Calculated properties

a free-standing (011) film of 8 cation layers cut from polar orthorhombic (Pca21) HfO2, polar axis c, 1×2 cell, with 3 × (OH⁻ added on the positive face and H⁺ added on the negative face) per 74 Å² cell by one-shot HSE06 on r²SCAN+rVV10 orbitals and geometries (remark: this method missed its lab check; it may have no barrier to the lower form; sensitive to the arrangement of H; only metastable; the k-mesh can miss a band edge) => depth of the bulk valence band maximum below the vacuum level of the positive polar face 8.92 eV, ionization energy from the bulk VBM at the negative polar surface 6.69 eV
substrate-free ZrO2 film with a thickness of 8 cation layers, cut parallel to the (011) plane of the polar Pca21 crystal, polar direction [001], 1×2 periodicity, OH⁻/H⁺ adsorbed on the positive/negative surface, 1 of each ion per 76 Å² cell by r²SCAN+rVV10 (remark: the same calculation in HSE06 missed its lab check; sensitive to the arrangement of H; the k-mesh can miss a band edge) => depth of the bulk valence band maximum below the vacuum level of the positive polar face 6.64 eV, ionization energy from the bulk VBM at the negative polar surface 6.73 eV
a free-standing (010) film of 6 cation layers cut from monoclinic (P21/c) Hf0.5Zr0.5O2, Hf and Zr in alternate planes, with 1 × (O replaced by 2 F) on each face per 27 Å² cell by HSE06 on r²SCAN+rVV10 geometries (remark: this method missed its lab check; the k-mesh can miss a band edge) => depth of the bulk valence band maximum below the higher of the two surface vacuum levels 9.06 eV, bulk-referenced IP of the surface with the lower vacuum energy 8.76 eV